Simulation summary

| Formula | Functional | Remark | Density ρ [g cm⁻³] | Modulus of elasticity [GPa] | Mean coordination | Average bond distance [Å] | Formation energy E_f [eV per atom] |
|---|---|---|---|---|---|---|---|
| amorphous Si12Te82Se6 (at.%) | r2SCAN+rVV10 | a learned potential made the glass | 5.200 | 18.370 | 2.352 | 2.683 | 0.053 |